Simulation summary

At the HSE06 hybrid DFT level, GdLuY2RuBr5 (P42/nnm) shows a computed band gap E_g of 0.60 eV.